{"compound": "cubic TaNb6Ga", "space_group": "Pm-3", "method": "r2SCAN", "density [g/cm³]": 9.43, "energy above competing phases [meV/atom]": -4, "cohesive energy [eV/atom]": 6.32, "states at Fermi level [per eV per atom]": 0.74}
{"compound": "Ruddlesden-Popper Sr3Fe2O7", "method": "r2SCAN", "elongation of the equilibrium shape": 1, "flatness of the equilibrium shape": 1.53, "share of the equilibrium shape on its main form of face [%]": 44, "mean surface energy of the equilibrium shape [J/m²]": 0.906, "formation energy of a 5 nm particle [eV per atom]": -2.331, "sphericity of the equilibrium shape": 0.85}
{"compound": "triclinic Bi3Nb12VO36", "space_group": "P1", "system": "(10-1) facet", "method": "r2SCAN", "surface energy [J/m²]": 0.87}
{"compound": "orthorhombic LuNi", "space_group": "Pnma", "method": "r2SCAN", "bulk modulus [GPa]": 96}